Computed values

Crystal; Space group; Case; Theory; Remark; Result
indium gallium zinc oxide; R3m, no. 160; Al_{Ga}, ordered approximant, 1×10²⁶ neutral defects/m³; HSE06 (partly with r2SCAN force constants) + T-matrix and Boltzmann transport; "the same calculation in r2SCAN missed its lab check; the real, disordered material conducts heat much less well"; "average defect scattering rate of 1.5 THz phonons from mass contrast alone 0.17 ns⁻¹; average defect scattering rate of 4 THz phonons from mass contrast alone 2.5 ns⁻¹"
zincblende GeSi; F-43m, no. 216; Ag_{Ge}, ordered host, 1×10²⁰ defects per cm³ in charge state -1, excluding free-carrier scattering; r2SCAN + T-matrix and Boltzmann transport; "this method missed its lab check on dopants that give free carriers; rough, as its electronic state depends on the k-points; the real, disordered material conducts heat much less well; sensitive to a small gap between the defect's levels"; "average defect scattering rate of 0.5 THz phonons from mass contrast alone 0.0023 ns⁻¹; average defect scattering rate of 1 THz phonons from mass contrast alone 0.043 ns⁻¹; average defect scattering rate of 1.5 THz phonons from mass contrast alone 0.28 ns⁻¹; average defect scattering rate of 2 THz phonons from mass contrast alone 1.6 ns⁻¹; average defect scattering rate of 3 THz phonons from mass contrast alone 20 ns⁻¹; average defect scattering rate of 4 THz phonons from mass contrast alone 13 ns⁻¹"